crystal, symmetry, system, method, remark, result
CGe2PbSi2, No. 156, +3% biaxial strain in the (11-20) plane, PET-OMat-S (machine-learned potential), -, strain energy per atom 17.73 meV atom⁻¹; mean in-plane stress σ∥ (positive = tensile) 4.211 GPa
BaLi2Sb2Sr, No. 115, -, r2SCAN meta-GGA, without LO-TO splitting, highest phonon wavenumber at q = 0 (without LO–TO splitting) 244 1/cm